Q: What does LAK on r²SCAN geometries give for an In atom (with a share of the trapped electrons; neighbours O at 2.12, 2.18, 2.26 and 2.31 Å; nearest metal In at 2.84 Å; 2.08 Å from the defect) at an O vacancy (charge 0; the missing O was bonded to 2 In, 1 Ga and 1 Zn; nearest metals In at 2.0 Å, In at 2.1 Å, Ga at 2.4 Å, Zn at 2.4 Å and In at 3.2 Å) in amorphous InGaZnO4 (remark: such values missed their lab check, which had only other elements; a learned potential made the glass)?
A: The QCC C_Q for In-115 is -313 MHz and the EFG tensor asymmetry is 0.77.